* orthorhombic SrAl₂O₄ [Ama2]: MS1 (remark: doubtful) hole mass (harmonic mean over directions) 1.966 m_e
* Sc4LiCu [Cmmm]: PET-OMat-S (machine-learned potential) formation energy 0.0 eV per atom
* tetragonal MnGaGe [P4/nmm], under +2.25% shear between [110] and [001]: WC net magnetic moment 0.7 μB per atom [measured: unstrained MnGaGe (Cu2Sb type, P4/nmm): saturation moment per atom 0.553 μB]
* rhombohedral ScAlN₂ [R3m], under biaxial strain of -2% in the (112̄0) plane: HSE06 hybrid DFT calculated smallest direct gap 4.333 eV
* orthorhombic ZrRhNiCu [Pmmm], ε_[001] = +1.5%, uniaxial: SG4 volume 14 Å³ per atom
* tetragonal Ti₂Pt₂NiCuAl₂ [P4̄m2], ε_[001] = -3%, uniaxial: HSE06 hybrid DFT density of states within about 0.2 eV of the Fermi level 0.387 states/eV per atom, energy relative to the unstrained cell 1.312 meV/atom, uniaxial stress, positive in tension -0.846 GPa
* tetragonal O [P4₂/mnm], external pressure of 4.5 GPa: DFT-LDA largest spin moment on one atom 0.533 μB
* orthorhombic MgRuGa [Pmmm], under biaxial strain of +0.8% in the (100) plane: MACE-MPA-0 (machine-learned potential) volume 19 Å³ per atom